Within DD-PBE0 on HSE06 geometries, the C-S pair (C_i–S_C) in cubic diamond (C) (charge +1, spin 1/2, about C1 symmetry, nucleus: C with 3 C at 1.33 to 1.47 Å and 1 S at 1.73 Å, part of the defect, 1.33 Å from the atom with the most spin) is found to have a ¹³C isotropic hyperfine parameter a_iso of -25.1 MHz, a dipolar ¹³C hyperfine coupling constant T (A∥ = a_iso + 2T) of -2.65 MHz and a site spin magnetisation (Voronoi-cell integration) of 0.003 electrons.

Within r2SCAN+rVV10, the reaction Si-H + HBr → Si-Br + H2 of one molecule with one Si-H bond in hydrogenated a-SiCN containing 21 atom % H (Si46N32C26H28 supercell) (at one 1.49 Å bond picked for a low product, with the attacked Si bonded to 1 H, 2 N and 1 C, and the leaving H to 1 Si, at the transition state) (remark: the glass is a bond-switching model) is found to have an atoms-in-molecules (AIM) charge on the Si undergoing attack of 2.84 e, a Bader charge q(H) of the leaving atom of -0.44 e, a net Bader charge on the reacting molecule's Br of -0.53 e and a transferred-H Bader charge of 0.24 e.

An O atom (neighbours Ga at 1.79 Å (which has 4 O), Ga at 1.82 Å (5 O)) in amorphous form of Ga2O3 (defect-free, quenched sample 6, 1 eV broadening, energy scale calibrated to ZnO's measured peak) was studied in r2SCAN with half a core hole (remark: not checked against measurements; a learned potential made the glass), where its X-ray absorption cross-section σ at O K-edge peak 1 of 2 equals 1.09 Mb and its peak absorption cross section at the oxygen K edge (2nd peak out of 2) equals 0.99 Mb.

Within optB88-vdW//rev-vdW-DF2, CH2 on the methylcyclopentadienyl-modified Rh(111) slab (initial MeCp surface density 1.9 per nm²) (1.57 nm² cell) (remark: the same calculation in rev-vdW-DF2 missed its lab check on clean surfaces; the clean surface's cell may differ in width) is found to have a weakening of adsorption relative to the clean surface (positive if weaker) of 0.08 eV.

Ni on P's site in free-standing monolayer phosphorene was studied in hybrid DFT (HSE06) (remark: the spin is unsure; such sites, shapes and spins missed their lab check), where its total spin moment, charge state -1 equals 2 Bohr magnetons.

The reaction SiH2Cl* → SiH2* + Cl* (decomposition of an adsorbed fragment; the group's Cl moves to a surface Ge atom that is three or more bonds from its site, and its Si atom bonds to a surface Ge atom that is two bonds from its site) at the two atoms of one dimer (Ge-SiH2Cl and Ge-Cl) on otherwise clean 1 ML Ge/Si(001)-(2×1) (2.36 nm² cell) was studied in HSE06-D3(BJ)//r2SCAN+rVV10 (remark: not checked against measurements; the reference surface relaxed to a lower form), where its ΔEr (product at best site found) equals -0.01 eV.

A native P interstitial in cubic InP (F-43m) (charge +3, atom: In with 4 P at 2.54 to 2.83 Å, 5.2 Å from the defect) was studied in r2SCAN ΔSCF (remark: such values missed their lab check, which had only other elements; one k-point can split like atoms by about 0.3 eV; less sure, as charge may have moved towards the hole), where its binding-energy shift of the In 3d photoemission peak from its position in the defect-free material equals 0.73 eV and its core-hole screening component of the indium 3d XPS chemical shift vs. the defect-free crystal equals -0.14 eV.

Within r2SCAN+rVV10 on r2SCAN geometries, amorphous Ta3N5 with one added W atom (charge +4, Fermi level at mid-gap, mean over cells' lowest sites) (remark: not checked against measurements; a learned potential made the glass; charge or spin leaves the guest in some cells; the glass settled further in some cells; an electronic state is unsure) is found to have an incorporation energy with respect to bulk W of -3.78 eV and a solution energy referenced to the isolated W atom of -12.13 eV.

the reaction CoF(CO)3(g) → CoF(CO)2(g) + CO(g) was studied in CCSD(T)//ωB97X-D3(BJ) (remark: not checked against measurements; some of this molecule's thresholds have a large triples correction; a ground state's spin is unsure), where its bond strength (BDE, 0 K) equals 1.02 eV.

The H-N pair (H_i–N_O) in C-type Y2O3 (charge +1, spin 1/2, about C1 symmetry, nucleus: H with 1 N at 1.04 Å and 3 Y at 2.43 to 2.66 Å, part of the defect, 1.04 Å from the atom with the most spin) was studied in DD-PBE0 on HSE06 geometries (remark: this charge is never the stable one), where its isotropic ¹H HFCC a_iso equals -46.2 MHz, its T(¹H) (A∥ = A_iso + 2T) equals 25.0 MHz and its site spin magnetisation (Voronoi-cell integration) equals 0.047 electrons.

Within r2SCAN on HSE06 geometries, Co at the La position in hexagonal La2O3 (charge +2, spin 3, about Cs symmetry, nucleus: Co with 4 O at 1.79 to 1.84 Å, part of the defect and with the most spin) (remark: transition-metal guests' couplings missed their lab check; a lower, rearranged state exists; the orbital term is left out, and may be large; in a test radical the isotropic part was over 25% off the all-electron value) is found to have a ⁵⁹Co Fermi contact coupling constant of -94.8 MHz and a ⁵⁹Co dipolar hyperfine term A_dip (A∥ = A_iso + 2A_dip) of -2.08 MHz.

Sc(Me-amd)Cp2 adsorbed on Al/Sc-terminated Al3Sc(111) precovered with 6.9 H per nm² (2.03 nm² cell, Me-amd: N,N'-dimethylacetamidinate) was studied in rev-vdW-DF2 (remark: this method missed its lab check on clean surfaces; the search may have missed a lower arrangement of the layer), where its Ead (negative = bound) equals -0.92 eV and its weakening of adsorption relative to the clean surface (positive if weaker) equals 0.33 eV.